Computed values

According to HSE06-D3(BJ)//r²SCAN+rVV10, the reaction N-[C4H8O]* + Ru(EtCp)2 → N-Ru(EtCp)* + [C4H8O]EtCp* (Ru(EtCp)2 = bis(ethylcyclopentadienyl)ruthenium) at a full inhibitor layer of butanal (bound by butanal → C4H8O*; 0.9 per nm²) on a-Si₃N₄ with 4.3 NH₂/nm² and 4.3 NH/nm² (in-plane cell area 1.16 nm²) (remark: not checked against measurements; a structure isn't fully relaxed; from a constrained structure, not a true saddle; its edge-sharing tetrahedra may be unusually reactive; one patch of a glass that a learned potential made; the slab has a lower form) has a transition-state level, with the zero of energy at the separated reactants of 5.18 eV and a barrier height measured from the adsorbed state of 6.36 eV.
At the RPBE//rev-vdW-DF2 level, NH₃ on W(110) (remark: the same calculation in rev-vdW-DF2 missed its lab check on binding energies) shows a harmonic Gibbs free energy of adsorption at 10 Pa and 200 °C of 0.38 eV, a harmonic Gibbs free energy of adsorption at 10 Pa and 300 °C of 0.59 eV and a harmonic Gibbs free energy of adsorption at 10 Pa and 400 °C of 0.81 eV.
According to B2GP-PLYP-D3(BJ)//ωB97X-D3(BJ), the gas-phase ion-pair formation e⁻ + ScMe → Sc⁺ + CH3⁻ + e⁻ (remark: not checked against measurements) has a thermodynamic energy threshold E_thr at 0 K of 8.70 eV.
According to rev-vdW-DF2, the band of the antisymmetric Si-N stretch of NH bonded to two Si (one mode per cell) at the reacting site after the step N-H* + SiMe3(NMe2) → N-SiMe3* + HNMe2 on Si(100)-(2×1), with one NH2 and one H on each dimer, and every NH2 on the same side of the row (1.2 nm² cell) (remark: the product may have lower forms) has a mean bond distance of the stretching bonds of 1.743 Å.